DFT results

Within rev-vdW-DF2, Ru(cymene)(chd) adsorbed on Ru(10-11) (chd: 1,3-cyclohexadiene, cymene: p-cymene) (remark: this method missed its lab check on binding energies) is found to have a ΔG_ads (harmonic approximation, 200 °C, 10 Pa) of -0.62 eV, a ΔG_ads (harmonic approximation, 300 °C, 10 Pa) of -0.32 eV and a ΔG_ads (harmonic approximation, 400 °C, 10 Pa) of -0.02 eV. Within optB88-vdW//rev-vdW-DF2, Zn(C2H5)F adsorbed on Mo(110) (remark: the same calculation in rev-vdW-DF2 missed its lab check on binding energies; some starts fell apart, so it may be short-lived) is found to have a ΔG_ads (harmonic approximation, 200 °C, 10 Pa) of -0.58 eV, a ΔG_ads (harmonic approximation, 300 °C, 10 Pa) of -0.31 eV and a ΔG_ads (harmonic approximation, 400 °C, 10 Pa) of -0.05 eV. SiCl₃OH adsorbed on the Si-terminated (10-11) surface of hexagonal MoSi₂ was studied in optB88-vdW//rev-vdW-DF2 (remark: the same calculation in rev-vdW-DF2 missed its lab check on binding energies), where its ΔG_ads (harmonic approximation, 200 °C, 10 Pa) equals 0.61 eV, its ΔG_ads (harmonic approximation, 300 °C, 10 Pa) equals 0.86 eV and its ΔG_ads (harmonic approximation, 400 °C, 10 Pa) equals 1.11 eV. IrF₃* on Ir(211) was studied in r²SCAN+rVV10//rev-vdW-DF2 (remark: the same calculation in rev-vdW-DF2 missed its lab check on binding energies; some starts fell apart, so it may be short-lived), where its ΔG_ads (harmonic approximation, 200 °C, 10 Pa) equals -3.45 eV, its ΔG_ads (harmonic approximation, 300 °C, 10 Pa) equals -3.17 eV and its ΔG_ads (harmonic approximation, 400 °C, 10 Pa) equals -2.88 eV. AlBr₃(ads) on Al₃Ta(110) with Al termination was studied in r²SCAN+rVV10//rev-vdW-DF2 (remark: the same calculation in rev-vdW-DF2 missed its lab check on binding energies), where its ΔG_ads (harmonic approximation, 200 °C, 10 Pa) equals -1.23 eV, its ΔG_ads (harmonic approximation, 300 °C, 10 Pa) equals -0.97 eV and its ΔG_ads (harmonic approximation, 400 °C, 10 Pa) equals -0.71 eV.